* LuNi2Si2 [I4/mmm, tetragonal], (111) top surface, current in that plane and perpendicular to [1-10], single crystal with fully diffuse surfaces: r2SCAN + a Boltzmann size-effect model (remark: not checked against measurements; its bulk resistivity comes from a calculation that missed its lab check) square-wire resistivity at 295 K (5 nm wide) 25.0 μΩ cm, square-wire resistivity at 295 K (10 nm wide) 18.5 μΩ cm, square-wire resistivity at 295 K (20 nm wide) 15.2 μΩ cm